At the HSE06+BSE level, rhombohedral lanthanum gallate (-3% axial strain in the [0001] direction) shows a BSE refractive index at 589 nm of 2.180.
According to HSE06+BSE, Al2 In1 N4 Sc1 (P2/m) has a BSE refractive index at 589 nm of 2.679.
According to HSE06+BSE, Ge1 Mg4 O8 Si1 (F4̄3m) has a BSE refractive index at 589 nm of 1.787.
According to HSE06+BSE, Ga3 O14 Si2 Ta1 Zn3 (P321) has a BSE refractive index at 589 nm of 2.023.
According to HSE06+BSE, strontium orthogermanate (Sr₂GeO₄) (I4/mmm) (+1.5% biaxial strain in (001), no Poisson relaxation) has a BSE refractive index at 589 nm of 2.057.
According to G0W0+BSE, SnHf2SiO8 (Cmmm) (on the lattice of SnGe2SiO8) has a BSE refractive index at 589 nm of 1.962.
According to HSE06+BSE, Mg1 O2 Zn1 (P4/mmm) (-3% axial strain in the [110] direction) has a BSE refractive index at 589 nm of 2.025.
According to HSE06+BSE, NaLuO2 (P63/mmc) (+1% uniaxial strain along [1-100]) has a BSE refractive index at 589 nm of 1.994.
According to HSE06+BSE, Tl2ZnF4 (I4/mmm) has a BSE refractive index at 589 nm of 2.109.
At the HSE06+BSE level, Bi2 Hf1 Mg1 O6 (R3) (under +1.5% shear between [112̄0] and [0001]) shows a BSE refractive index at 589 nm of 2.485.
According to G0W0+BSE, Ba3SSe2 (P-3m1) (on the lattice of Pb3SSe2) has a BSE refractive index at 589 nm of 2.539.
According to HSE06+BSE, pyrochlore Lu2Hf2O7 (Fd-3m) has a BSE refractive index at 589 nm of 2.065.